Computed values

| Compound | Symmetry | Functional | Result |
|---|---|---|---|
| Y2Cr4Zn3C3 | C2/c | r2SCAN | states at the Fermi level per eV per atom of its element (Y 4d) 0.37; states at the Fermi level per eV per atom of its element (Cr 3d) 0.66; states at the Fermi level per eV per atom of its element (Zn 3d) 0.008; states at the Fermi level per eV per atom of its element (C 2p) 0.15 |
| Cu3Ag | C2/m | r2SCAN | states at the Fermi level per eV per atom of its element (Cu 3d) 0.085; states at the Fermi level per eV per atom of its element (Ag 4d) 0.052 |